{"compound": "NbVO4F2", "space_group": "P1", "method": "r²SCAN+rVV10", "enthalpy of formation [eV per atom]": -2.89}
{"compound": "β-PtO₂", "measured": "PtO2 (phase not stated): formation enthalpy -133.3 kJ/mol, or -0.4605 eV/atom", "method": "r²SCAN+U", "enthalpy of formation [eV per atom]": -0.72}
{"compound": "ZrRu2O6", "space_group": "P21/c", "method": "DFT (r2SCAN)", "enthalpy of formation [eV per atom]": -1.96}
{"compound": "AuAsO₃", "space_group": "Pnna", "method": "DFT (r2SCAN)", "enthalpy of formation [eV per atom]": -0.76}
{"compound": "Ag3RhHfO5", "space_group": "P-1", "method": "DFT (r2SCAN)", "enthalpy of formation [eV per atom]": -1.43}
{"compound": "TaW2Mn4B4", "space_group": "I4/mmm", "method": "DFT (r2SCAN)", "enthalpy of formation [eV per atom]": -0.31}
{"compound": "CaIrO3-type NaNiF₃", "method": "DFT (r2SCAN)", "enthalpy of formation [eV per atom]": -2.56}
{"compound": "La3MoO6", "space_group": "P-1", "method": "DFT (r2SCAN)", "enthalpy of formation [eV per atom]": -3.11}
{"compound": "PrCoO3", "space_group": "R-3c", "method": "r²SCAN+U", "enthalpy of formation [eV per atom]": -2.48}
{"compound": "Cs35Au36", "space_group": "Pmm2", "method": "DFT (r2SCAN)", "enthalpy of formation [eV per atom]": -0.34}
{"compound": "Na₂CuCoF₇", "space_group": "C2/c", "method": "r²SCAN+U", "enthalpy of formation [eV per atom]": -2.41}
{"compound": "FeSiO3", "space_group": "P21/c", "measured": "formation enthalpy -286 kcal/mol (clinoferrosilite)", "method": "r²SCAN+rVV10", "enthalpy of formation [eV per atom]": -2.35}